Calculated properties

crystal & space group & system & method & remark & result \\
\hline
diffusion of the pair of substitutional Cl and a vacancy on Si sites along the coherent interface of C54 TiSi2(001) with O-terminated α-quartz SiO2(0001) & - & 0.1° twist, 1:1 matching of 2D unit cells, -2.9% and -3.4% strain on the SiO$_{2}$ side, axes a, b, c in order of increasing length & GGA-PBEsol & the same calculation in r2SCAN missed its lab check; an idealized interface & [110] migration barrier 2.38 eV; in-plane migration barrier perpendicular to [110] 2.38 eV; lowest activation energy for migration along the boundary minus that in the bulk 1.19 eV; migration barrier in the easiest direction minus the bulk's, plus the segregation energy -2.28 eV \\
AlNTi$_{2}$ & P6$_{3}$/mmc & Mn diffusing by the vacancy mechanism, substitutional on the Al site, paired with V_Al & PBEsol on r²SCAN geometries & not checked against measurements; activation energies built on it missed their lab check & in-plane migration barrier, (001) plane 0.78 eV; highest saddle-point energy for solute jumps, relative to the most stable solute–vacancy pair 0.71 eV \\
CNTi$_{2}$ & I4$_{1}$/amd & La diffusing by the vacancy mechanism, ordered compound, not a random alloy, X_Ti–V_Ti pair (X = migrating atom) & r²SCAN & not checked against measurements; activation energies built on it missed their lab check & in-plane migration barrier, (001) plane 4.37 eV; upper-bound activation energy for migration in three dimensions 4.53 eV; highest saddle-point energy for solute jumps, relative to the most stable solute–vacancy pair 2.40 eV \\
ZrC (zirconium carbide) & Fm-3m & Na$_\text{i}$ diffusion & PBEsol on r²SCAN geometries & not checked against measurements & E$_{m}$ (3D) 1.74 eV; highest saddle-point energy along the Na diffusion path relative to bulk Na 9.18 eV \\
PtAl$_{2}$ (platinum dialuminide) & Fm-3m & Ta diffusing by the vacancy mechanism, substitutional on the Al site, paired with V_Al & r²SCAN & not checked against measurements; activation energies built on it missed their lab check & E$_{m}$ (3D) 1.47 eV; highest saddle-point energy for solute jumps, relative to the most stable solute–vacancy pair 1.47 eV \\
TaN (tantalum nitride) & P-62m & Si diffusing by the vacancy mechanism, substitutional on the Ta site, paired with V_Ta & PBEsol on r²SCAN geometries & not checked against measurements; activation energies built on it missed their lab check & migration barrier E$_{m}$ (∥ [001]) 3.81 eV; upper-bound activation energy for migration in three dimensions 5.19 eV; highest saddle-point energy for solute jumps, relative to the most stable solute–vacancy pair 3.68 eV \\
NiSi$_{2}$ (nickel disilicide) & Fm-3m & Ni vacancy (V$_\text{Ni}$) diffusion, self-diffusion & RPBE on r²SCAN geometries & not checked against measurements; activation energies built on it missed their lab check & E$_{m}$ (3D) 2.95 eV \\
diffusion of the Al self-interstitial along the coincidence interface of RuAl(110) with Ti(0001) & - & coincidence lattice with 10:18 surface cells, θ = 5.3°, ε(Ti) = -2.2%, -4.2% & RPBE & the same calculation in r2SCAN missed its lab check; an idealized interface; metastable, as the host can rebuild around the defect; a path might leave an antisite behind; may depend on the cell's width & [001] migration barrier 2.02 eV; [1-10] migration barrier 2.02 eV \\
NbN & P-6m2 & Rh migration by the interstitial mechanism & PBEsol on r²SCAN geometries & not checked against measurements & in-plane migration barrier, (001) plane 2.14 eV; E$_{m}$ (3D) 2.88 eV; highest saddle-point energy along the Rh diffusion path relative to bulk Rh 12.23 eV \\
RuTi & Pm-3m & In diffusing by the vacancy mechanism, substitutional on the Ti site, paired with V_Ti & RPBE on r²SCAN geometries & not checked against measurements; an upper bound; activation energies built on it missed their lab check & E$_{m}$ (3D) 2.40 eV; highest saddle-point energy for solute jumps, relative to the most stable solute–vacancy pair 2.16 eV \\
diffusion of the interstitial F along the Σ11 (113)[1-10] symmetric tilt grain boundary in fluorite CoSi2 & - & - & r²SCAN & not checked against measurements; some host atoms leave their sites in the lowest form; not relaxed in its magnetic state & [1-10] migration barrier 2.10 eV; lowest activation energy for migration along the boundary minus that in the bulk 0.53 eV; migration barrier in the easiest direction minus the bulk's, plus the segregation energy -1.23 eV \\
Nb$_{2}$N (diniobium nitride) & P-31m & Na$_\text{i}$ diffusion & RPBE on r²SCAN geometries & not checked against measurements & in-plane migration barrier, (001) plane 0.50 eV; E$_{m}$ (3D) 1.05 eV; highest saddle-point energy along the Na diffusion path relative to bulk Na 8.30 eV \\
IrSi (iridium monosilicide) & Pnma & W$_\text{i}$ diffusion, cell setting with b < a < c & RPBE on r²SCAN geometries & not checked against measurements & migration barrier E$_{m}$ (∥ [010]) 1.45 eV; in-plane migration barrier, (100) plane 1.46 eV; E$_{m}$ (3D) 1.51 eV; highest saddle-point energy along the W diffusion path relative to bulk W 4.65 eV \\
TiSi2 & Cmcm & Mn migration by the vacancy mechanism, on Ti's site, paired with a vacancy of Ti, axes a < c < b & RPBE on r²SCAN geometries & not checked against measurements; an upper bound; activation energies built on it missed their lab check & migration barrier E$_{m}$ (∥ [100]) 4.18 eV; upper limit of the migration energy within the (010) plane 4.60 eV; upper-bound activation energy for migration in three dimensions 6.13 eV; highest saddle-point energy for solute jumps, relative to the most stable solute–vacancy pair 3.01 eV \\
diffusion of the interstitial C along the coincidence interface of Si-terminated NiSi2(111) with Ti-terminated TiN(111) & - & matched at 7:12 surface cells, rotated by 10.9°, TiN strained by -2.8% and -2.8% & GGA-PBEsol & the same calculation in r2SCAN missed its lab check; an idealized interface & [-101] migration barrier 0.88 eV; [1-21] migration barrier 0.88 eV; lowest activation energy for migration along the boundary minus that in the bulk 0.38 eV; migration barrier in the easiest direction minus the bulk's, plus the segregation energy -1.86 eV \\
Mo3Si & Pm-3n & Rh migration by the vacancy mechanism, on Mo's site, paired with a vacancy of Mo & PBEsol on r²SCAN geometries & not checked against measurements; an upper bound; activation energies built on it missed their lab check & migration barrier E$_{m}$ (∥ [010]) 2.96 eV; upper-bound activation energy for migration in three dimensions 3.08 eV; highest saddle-point energy for solute jumps, relative to the most stable solute–vacancy pair 2.03 eV \\
TaB$_{2}$ (tantalum diboride) & P6/mmm & Zr diffusing by the vacancy mechanism, substitutional on the Ta site, paired with V_Ta & RPBE on r²SCAN geometries & not checked against measurements; activation energies built on it missed their lab check & in-plane migration barrier, (001) plane 6.08 eV; upper-bound activation energy for migration in three dimensions 8.74 eV; highest saddle-point energy for solute jumps, relative to the most stable solute–vacancy pair 6.08 eV \\
RhSi & Pnma & Cr migration by the interstitial mechanism, axes b < a < c & RPBE on r²SCAN geometries & not checked against measurements & migration barrier E$_{m}$ (∥ [010]) 0.88 eV; in-plane migration barrier, (100) plane 1.08 eV; E$_{m}$ (3D) 1.40 eV; highest saddle-point energy along the Cr diffusion path relative to bulk Cr 3.93 eV \\
TiN (titanium nitride) & Fm-3m & La diffusing by the vacancy mechanism, substitutional on the Ti site, paired with V_Ti & r²SCAN & not checked against measurements; activation energies built on it missed their lab check & E$_{m}$ (3D) 3.47 eV; highest saddle-point energy for solute jumps, relative to the most stable solute–vacancy pair 2.27 eV \\
Nb (niobium) & Im-3m & Y diffusing by the vacancy mechanism, substitutional on the Nb site, paired with V_Nb & PBEsol on r²SCAN geometries & not checked against measurements & E$_{m}$ (3D) 0.98 eV; highest saddle-point energy for solute jumps, relative to the most stable solute–vacancy pair 0.08 eV; solute–vacancy binding energy (positive = attractive) 1.00 eV \\
Ni$_{2}$Si (dinickel silicide) & Pnma & Pd diffusing by the vacancy mechanism, at a Ni lattice site with a paired Ni vacancy, cell axes ordered b < a < c & RPBE on r²SCAN geometries & not checked against measurements; activation energies built on it missed their lab check & migration barrier E$_{m}$ (∥ [010]) 1.23 eV; upper limit of the migration energy within the (100) plane 1.31 eV; upper-bound activation energy for migration in three dimensions 1.44 eV; highest saddle-point energy for solute jumps, relative to the most stable solute–vacancy pair 0.76 eV \\
HfC (hafnium carbide) & Fm-3m & Au diffusing by the vacancy mechanism, substitutional on the C site, paired with V_C & PBEsol on r²SCAN geometries & not checked against measurements; activation energies built on it missed their lab check & E$_{m}$ (3D) 3.79 eV; highest saddle-point energy for solute jumps, relative to the most stable solute–vacancy pair 2.48 eV \\
diffusion of the pair of substitutional Sn and a vacancy on Si sites in bulk MnP-type NiSi & - & - & r²SCAN & not checked against measurements & activation energy for migration 1.47 eV \\
zinc-blende indium phosphide & - & Ta$_\text{i}$ diffusion, path: the lowest for long-range travel, charge +4 & HSE06 & - & migration energy barrier 2.01 eV \\
the Si vacancy on Pd-terminated Fe2P-type Pd2Si(11-20) & - & ideal cut, lowest-energy termination & RPBE & the same calculation in r2SCAN missed its lab check on pure metals' adatoms; its lowest form is Pd vacancy plus Pd on Si's site; a lower path may exist; this ideal face wouldn't be stable in equilibrium; the crystal distorts easily, so it may depend on the cell & energy barrier to migration parallel to [001] 0.49 eV; diffusion activation energy Q = E$_{f}$ + E$_{m}$ along [001], stoichiometric crystal at 300 °C 1.31 eV; transition-state energy above the lowest-lying metastable state on the migration path along [001] 0.35 eV; E‡ for migration parallel to [001], relative to the unreconstructed defect configuration 0.45 eV; diffusion barrier E$_{m}$ perpendicular to [001] 1.04 eV; diffusion activation energy Q = E$_{f}$ + E$_{m}$ across [001], stoichiometric crystal at 300 °C 1.85 eV \\
TiB$_{2}$ (titanium diboride) & P6/mmm & interstitial vanadium diffusion & RPBE on r²SCAN geometries & not checked against measurements & in-plane migration barrier, (001) plane 0.71 eV; E$_{m}$ (3D) 2.41 eV \\
CaF$_{2}$ (calcium fluoride) & Fm-3m & Sn$_\text{i}$ diffusion, path: the lowest for long-range travel, charge +2 & r²SCAN & depends on the cell's size; not checked against measurements & migration energy barrier 2.65 eV \\
RhAl (rhodium aluminide) & Pm-3m & Rh vacancy (V$_\text{Rh}$) diffusion, self-diffusion & PBEsol on r²SCAN geometries & not checked against measurements; activation energies built on it missed their lab check & E$_{m}$ (3D) 3.51 eV \\
diffusion of the pair of substitutional W and a vacancy on Ni sites along the Σ5 (310)[001] symmetric tilt grain boundary in CsCl-type NiAl & - & - & RPBE & not checked against measurements; a lower path may exist & [001] migration barrier 2.16 eV \\
Mo2C & Pbcn & Na migration by the interstitial mechanism, axes a < c < b & optB86b-vdW on r²SCAN geometries & not checked against measurements & migration barrier E$_{m}$ (∥ [001]) 0.84 eV; E$_{m}$ (3D) 2.26 eV; highest saddle-point energy along the Na diffusion path relative to bulk Na 7.26 eV \\
WN (tungsten mononitride) & Pm-3m & Pt$_\text{i}$ diffusion & r²SCAN & not checked against measurements & E$_{m}$ (3D) 3.89 eV; highest saddle-point energy along the Pt diffusion path relative to bulk Pt 7.96 eV; E$_{int}$ − E$_{min}$, with E$_{int}$ for the true interstitial and E$_{min}$ for the lowest-energy form, on a host site 0.36 eV; migration barrier for purely interstitial diffusion, without occupying a host lattice site 3.54 eV \\
surface Si vacancy on Si-terminated LaSi$_{2}$(101) (ThSi$_{2}$ structure) & - & surface atoms repositioned to the most stable arrangement identified in the cell of the ideal termination & GGA-PBEsol & the same calculation in r2SCAN missed its lab check on pure metals' adatoms; a lower path may exist; this form of the face wouldn't be stable in equilibrium & diffusion barrier E$_{m}$ perpendicular to [010] 1.64 eV; diffusion activation energy Q = E$_{f}$ + E$_{m}$ across [010], stoichiometric crystal at 300 °C 1.91 eV \\